Simulation summary

At the r2SCAN+rVV10 level, MgSnI4 (C2/m) shows an in-plane electron effective mass of 0.31 m_e, an electron density-of-states effective mass of 1.0 m_e, an effective density of states in the conduction band at room temperature of 2.5e+19 cm^-3, an energy difference between the first and second conduction bands of 0.57 eV, an effective hole mass of 0.66 m_e and an in-plane hole effective mass of 0.56 m_e.